DFT results

- Sc5Pd4Zn (space group P4/mmm, no. 123), (101) facet, 9.6 Å slab: r²SCAN mean distance to the nearest neighbour 2.753 Å, distance between the film's outermost nuclei 8.993 Å, shortest distance between two atoms 2.669 Å
- Pd3In (space group Pmmn, no. 59), (100) facet, 4.6 Å slab: r²SCAN mean distance to the nearest neighbour 2.757 Å, distance between the film's outermost nuclei 2.313 Å, shortest distance between two atoms 2.747 Å
- MnTa2F12 (space group P-1), sheet, 2 layers: r2SCAN+rVV10 mean distance to the nearest neighbour 1.916 Å, height between the outermost atoms 15.89 Å, mean spacing of the layers 8.350 Å
- MgCd3STe3 (space group R3m), (11-20) surface, 6.7 Å film: HSE06 mean distance to the nearest neighbour 2.667 Å, distance between the film's outermost nuclei 5.032 Å, shortest distance between two atoms 2.467 Å
- LaYAuZn (space group P4mm), (110) surface, 10.2 Å film: r²SCAN mean distance to the nearest neighbour 2.997 Å, distance between the film's outermost nuclei 7.849 Å, shortest distance between two atoms 2.888 Å
- Mg2RhSi (space group P63/mmc, no. 194), (11-20) facet, 10.4 Å slab: r²SCAN mean distance to the nearest neighbour 2.555 Å, distance between the film's outermost nuclei 8.625 Å, shortest distance between two atoms 2.254 Å
- AcBr2I (space group Cmcm), (010) surface, 12.2 Å film: HSE06 mean distance to the nearest neighbour 3.240 Å, distance between the film's outermost nuclei 11.35 Å, shortest distance between two atoms 3.209 Å
- Hf2TaNbO8 (space group Cmm2, no. 35), (100) facet, 10.2 Å slab: r²SCAN mean distance to the nearest neighbour 1.985 Å, distance between the film's outermost nuclei 9.421 Å, shortest distance between two atoms 1.856 Å
- RhCo2Al4 (space group R-3m, no. 166), (11-20) facet, 10.2 Å slab: r²SCAN mean distance to the nearest neighbour 2.417 Å, distance between the film's outermost nuclei 8.205 Å, shortest distance between two atoms 2.366 Å
- Ca3In3Sn2 (space group Cmcm, no. 63), (110) facet, 8.7 Å slab: r²SCAN mean distance to the nearest neighbour 3.079 Å, distance between the film's outermost nuclei 8.000 Å, shortest distance between two atoms 2.910 Å
- AgCu5 (space group Amm2, no. 38), (010) facet, 7.9 Å slab: r²SCAN mean distance to the nearest neighbour 2.455 Å, distance between the film's outermost nuclei 6.787 Å, shortest distance between two atoms 2.379 Å
- ScV2 (space group I4/mmm, no. 139), (100) facet, 7.9 Å slab: r²SCAN mean distance to the nearest neighbour 2.563 Å, distance between the film's outermost nuclei 6.426 Å, shortest distance between two atoms 2.360 Å